| compound | space group | method | result |
|---|---|---|---|
| LiCaGaP₂ | C2/m, #12 | r²SCAN | m_e*[010] 0.13 m₀; electron effective mass at 14° from the normal to the ab plane 2.3 m₀; electron m* at 14° relative to the a axis 3.8 m₀ |
| C24H36N10Ni | P-1 | r²SCAN+rVV10 | effective mass of electrons at an angle of 6° to [101̄] 3.8 m₀; electron m* at 30° relative to the a axis 12 m₀; electron effective mass at 2° from the b axis 20 m₀ |